Computed values

When an F atom (bonded to Cl) of intact adsorbed ClF3 on hydroxylated m-ZrO2(-111) slab with 4.5 bridge-bonded OH per nm² of surface (at a coverage of 0.75/nm²) is calculated with r2SCAN+rVV10 (remark: at best metastable, as a reacted form is lower), the F-Cl bond distance is 1.76 Å and the z − z(top heavy atom of the adsorbate-free surface) is 2.7 Å.